Simulation summary

Within HSE06+D3(BJ), neutral v_S (next to 1 Sn and 2 Ti) in HfTiSnS6 (hafnium titanium tin sulfide) (space group Cm) (pure-element reservoirs, 27-atom supercell) (remark: doubtful: it includes the strain energy of another functional's geometry) is found to have an energy of formation of 2.36 eV.